Calculated properties

crystal  space group  method  result
PuPtGe  Imm2  r2SCAN meta-GGA  minimum platinum–germanium bond distance d_min 2.56 Å; minimum plutonium–platinum bond distance d_min 3.02 Å; minimum plutonium–germanium bond distance d_min 3.04 Å
Sc4Cr2Ga3C3  C2/c  r2SCAN meta-GGA  maximum spin moment within an atomic sphere 1.25 μB; ΔE (lowest non-altermagnetic order minus lowest altermagnetic order) -3.4 meV per magnetic atom
Sr4Ag2Mn3O8Se2  I4/mmm  HSE06 hybrid DFT  calculated band gap 0.00 eV
BaMg2Sn2  P4/nmm  r2SCAN meta-GGA  bulk modulus B 41 GPa
HfAgAu2  Fm-3m  r2SCAN meta-GGA  plasma frequency 6.20 eV; RMS Fermi velocity 7.15 ×10⁵ m/s; ρλ 9.79 ×10⁻¹⁶ Ω m²
Mg2(BO3)F  R-3c  r2SCAN meta-GGA  m*_DOS (electrons) 0.62 m_e; electron effective density of states (Nc) at 300 K 1.2e+19 per cm³; spacing of the two lowest CBs 1.56 eV; hole effective mass mh* 4.6 m_e; effective hole mass for density of states calculations 14 m_e; VB effective density of states at 300 K 1.3e+21 per cm³
CaHfCl6  P-31c  r2SCAN+rVV10  pressure derivative of the band gap -165 meV/GPa; calculated band gap volume deformation potential 2.21 eV; calculated direct band gap deformation potential ∂Eg,dir/∂ln V 1.52 eV; bulk modulus −V(∂P/∂V) 13.4 GPa
KTlAl2Br8  R-3  r2SCAN+rVV10 shifted to the HSE06 gap  n(E ⊥ c) at 589 nm 1.82; index of refraction along c at a wavelength of 589 nm 1.83